crystal & method & remark & result \\
\hline
film of WC-type MoP(0001) on rhombohedral Bi2Te2S(0001) & r2SCAN+rVV10 & this method failed a lab check: work of separation & separation work 2.24 J/m^2 \\
film of Ir(001) on O-ended PtCoO2(01−11) & r2SCAN+rVV10 & - & ideal work of separation (W_sep) 2.95 J/m^2; interfacial work of adhesion (bounded above by 2γ of the metal) 2.95 J/m^2; wetting angle θ 100 °; separation between the metal and substrate slabs 1.48 Å \\
film of Pd(001) on ZnO(11−20) & r2SCAN+rVV10 & this method failed a lab check: a work of adhesion's change between two substrates & ideal work of separation (W_sep) 1.56 J/m^2; interfacial work of adhesion (bounded above by 2γ of the metal) 1.56 J/m^2; wetting angle θ 105 ° \\
Fm-3m VN(100) on P63/mmc Pt2Si3(0001) & r2SCAN+rVV10 & - & separation work 1.54 J/m^2; shortest interatomic distance across the interface 1.83 Å; contact potential difference -0.65 eV \\
film of tetragonal Ba2CaWO6(110) on cubic PbTiO3(100) & r2SCAN+rVV10 & - & separation work 1.49 J/m^2; shortest interatomic distance across the interface 1.96 Å; dipole potential step across the interface -0.78 eV \\
P63mc CdS(0001)A on Pnma SrCaGe(001) & r2SCAN+rVV10 & - & separation work 1.32 J/m^2; shortest interatomic distance across the interface 2.62 Å; dipole potential step across the interface 1.16 eV \\
film of hexagonal Ru7B3(11-20) on rock-salt NdTe(100) & r2SCAN+rVV10 & - & separation work 2.63 J/m^2; shortest interatomic distance across the interface 2.70 Å; contact potential difference 1.84 eV \\
film of hexagonal Cd(0001) on trigonal CaZn2P2(0001) & r2SCAN+rVV10 & this method failed a lab check: work of separation & separation work 0.73 J/m^2 \\
film of cubic PbSe(100) on orthorhombic GeAsSe(001) & r2SCAN+rVV10 & - & separation work 0.31 J/m^2; shortest interatomic distance across the interface 3.38 Å; dipole potential step across the interface -0.06 eV \\
film of Al(111) on Ta-ended TaB2(0001) & r2SCAN+rVV10 & - & ideal work of separation (W_sep) 4.02 J/m^2; interfacial work of adhesion (bounded above by 2γ of the metal) 2.06 J/m^2; wetting angle θ 0 °; separation between the metal and substrate slabs 2.29 Å \\
film of hexagonal LaCu2(10-10) on tetragonal AlInAs2(100) [zincblende (110)] & r2SCAN+rVV10 & this method failed a lab check: work of separation & separation work 1.95 J/m^2 \\
film of Ga(010) on ZrSi2(001) & r2SCAN+rVV10 & - & ideal work of separation (W_sep) 2.01 J/m^2; interfacial work of adhesion (bounded above by 2γ of the metal) 2.01 J/m^2; wetting angle θ 59 °; separation between the metal and substrate slabs 1.69 Å \\
film of tetragonal InGaSb2(001) [zincblende (100)] on rhombohedral AgScO2(01-12) & r2SCAN+rVV10 & - & separation work 0.81 J/m^2; shortest interatomic distance across the interface 1.93 Å; dipole potential step across the interface 0.97 eV \\
film of La(001) on B-ended Mo2B(001) & r2SCAN+rVV10 & - & ideal work of separation (W_sep) 2.96 J/m^2; interfacial work of adhesion (bounded above by 2γ of the metal) 1.68 J/m^2; wetting angle θ 0 °; separation between the metal and substrate slabs 1.95 Å \\
film of monoclinic Nb2Se(001) on bcc Mo(110) & r2SCAN+rVV10 & - & separation work 2.63 J/m^2; shortest interatomic distance across the interface 2.54 Å; contact potential difference -1.04 eV \\
P3121 Se(10-10) on P4/nmm LaSF(001) & r2SCAN+rVV10 & - & separation work 0.26 J/m^2; shortest interatomic distance across the interface 3.19 Å; dipole potential step across the interface -0.22 eV \\